According to DFT-r2SCAN, Y<sub>2</sub>PtS (R-3m) has a CIELAB lightness L* of 59, a CIE a* of 10, a b* (CIELAB color) of 0.00 and a CIELAB chroma C* of 10.

At the DFT-r2SCAN level, ScInAl (P-6m2) shows a CIELAB lightness L* of 76, a CIE a* of 0.00, a b* (CIELAB color) of -2 and a CIELAB chroma C* of 2.

At the DFT-r2SCAN level, Mg<sub>5</sub>RhPd<sub>4</sub> (P4/mmm) shows a CIELAB lightness L* of 83, a CIE a* of 0.00, a b* (CIELAB color) of 6 and a CIELAB chroma C* of 6.

At the DFT-r2SCAN level, BaCuGe (Pnma) shows a CIELAB lightness L* of 72, a CIE a* of 0.00, a b* (CIELAB color) of 9 and a CIELAB chroma C* of 9.

According to DFT-r2SCAN, VNiP<sub>2</sub> (Pnma) has a CIELAB lightness L* of 75, a CIE a* of -1, a b* (CIELAB color) of 2 and a CIELAB chroma C* of 2.

According to DFT-r2SCAN, Mn<sub>2</sub>GaAl (Pmmm) has a CIELAB lightness L* of 74, a CIE a* of 1, a b* (CIELAB color) of 1 and a CIELAB chroma C* of 2.

According to DFT-r2SCAN, Pd<sub>2</sub>Ag<sub>3</sub>Au (Cmmm) has a CIELAB lightness L* of 79, a CIE a* of 2, a b* (CIELAB color) of 4 and a CIELAB chroma C* of 4.

According to DFT-r2SCAN, Y<sub>3</sub>CSe<sub>2</sub> (Immm) has a CIELAB lightness L* of 60, a CIE a* of -3, a b* (CIELAB color) of -1 and a CIELAB chroma C* of 3.

According to DFT-r2SCAN, Ta<sub>2</sub>V (Cmcm) has a CIELAB lightness L* of 83, a CIE a* of -2, a b* (CIELAB color) of 0.00 and a CIELAB chroma C* of 2.

At the DFT-r2SCAN level, CaMg<sub>5</sub> (Cmmm) shows a CIELAB lightness L* of 93, a CIE a* of 0.00, a b* (CIELAB color) of 3 and a CIELAB chroma C* of 3.

According to DFT-r2SCAN, Lu5Pb3 (P63/mcm) has a CIELAB lightness L* of 78, a CIE a* of 0.00, a b* (CIELAB color) of 1 and a CIELAB chroma C* of 1.

At the DFT-r2SCAN level, YPd<sub>5</sub>Ga<sub>7</sub> (Imm2) shows a CIELAB lightness L* of 78, a CIE a* of 3, a b* (CIELAB color) of 4 and a CIELAB chroma C* of 5.

According to DFT-r2SCAN, LuNi<sub>5</sub> (P6/mmm) has a CIELAB lightness L* of 81, a CIE a* of 2, a b* (CIELAB color) of 0.00 and a CIELAB chroma C* of 2.

At the DFT-r2SCAN level, CaYIrGe2 (C2/m) shows a CIELAB lightness L* of 71, a CIE a* of 0.00, a b* (CIELAB color) of -2 and a CIELAB chroma C* of 2.

According to r2SCAN+rVV10, LaHf<sub>4</sub>Se<sub>8</sub> (R-3m) has a CIELAB lightness L* of 65, a CIE a* of -11, a b* (CIELAB color) of -4 and a CIELAB chroma C* of 12.

At the DFT-r2SCAN level, NbW<sub>6</sub>Mo (P4/mmm) shows a CIELAB lightness L* of 80, a CIE a* of 1, a b* (CIELAB color) of 3 and a CIELAB chroma C* of 3.